Nb (space group Im-3m), jump of one solute Ru atom into a neighboring Nb vacancy, 2.86 Å jump with fractional vector 0.5, 0.5, 0.5 by r2SCAN + a wind-force scattering model (remark: this method missed its lab check; its sign is often wrong in transition metals) => electron-wind coefficient K, the wind's effective charge times the resistivity (negative if pushed along the electron flow) (current along the jump) 102 μΩ cm
Al3Hf (space group I4/mmm), jump of one host Al atom into a neighboring Al vacancy, 2.77 Å jump with fractional vector -0.5, -0.5, 0, from the 4d Al site to an equivalent one, D022 structure by RPBE + a wind-force scattering model (remark: the same calculation in r2SCAN missed its lab check; the scattering model may not suit this case; its sign is often wrong in transition metals) => electron-wind coefficient K, the wind's effective charge times the resistivity (negative if pushed along the electron flow) (current along the jump) -87 μΩ cm
Au (space group Fm-3m), jump of one solute Ti atom into a neighboring Au vacancy, 2.92 Å jump with fractional vector 0, 0.5, 0.5 by RPBE + a wind-force scattering model (remark: the same calculation in r2SCAN missed its lab check; the functionals differ widely; not relaxed in its magnetic state) => electron-wind coefficient K, the wind's effective charge times the resistivity (negative if pushed along the electron flow) (current along the jump) -494 μΩ cm
Ag (space group #225), Zr solute–vacancy exchange jump into a neighboring Ag site, hop length 2.9 Å, hop vector (0, 0.5, 0.5) in units of the lattice vectors a, b, c by RPBE + a wind-force scattering model (remark: the same calculation in r2SCAN missed its lab check; may depend on the cell's size) => electron-wind coefficient K, the wind's effective charge times the resistivity (negative if pushed along the electron flow) (current along the jump) -652 μΩ cm
RhSi (space group #62), vacancy-mediated Rh self-diffusion jump, hop length 2.84 Å, hop vector (-0.5, 0, -0.1) in units of the lattice vectors a, b, c by RPBE + a wind-force scattering model (remark: the same calculation in r2SCAN missed its lab check; may be far off, as the crystal has few carriers; the calculated sign isn't robust; its sign is often wrong in transition metals) => electron-wind coefficient K, the wind's effective charge times the resistivity (negative if pushed along the electron flow) (current along the jump) 19 μΩ cm
Ru2Si (space group Pnma), jump of one host Ru atom into a neighboring Ru vacancy, 2.69 Å jump with fractional vector -0.5, 0, -0.08, from the 4c Ru site whose nearest neighbor is Si at 2.45 Å to an equivalent one by RPBE + a wind-force scattering model (remark: the same calculation in r2SCAN missed its lab check; its sign is often wrong in transition metals) => electron-wind coefficient K, the wind's effective charge times the resistivity (negative if pushed along the electron flow) (current along the jump) 374 μΩ cm
Ir (space group #225), Ag solute–vacancy exchange jump into a neighboring Ir site, hop length 2.72 Å, hop vector (0, 0.5, 0.5) in units of the lattice vectors a, b, c by r2SCAN + a wind-force scattering model (remark: this method missed its lab check; the calculated sign isn't robust; its sign is often wrong in transition metals) => electron-wind coefficient K, the wind's effective charge times the resistivity (negative if pushed along the electron flow) (current along the jump) 0.000 μΩ cm
Mo₅Si₃ (space group #140), vacancy-mediated Mo self-diffusion jump, 2.72 Å hop between equivalent Mo 16k sites, jump vector (0.2, -0.2, 0) in fractional coordinates by PBEsol + a wind-force scattering model (remark: the same calculation in r2SCAN missed its lab check; the calculated sign isn't robust; its sign is often wrong in transition metals) => electron-wind coefficient K, the wind's effective charge times the resistivity (negative if pushed along the electron flow) (current along the jump) -5 μΩ cm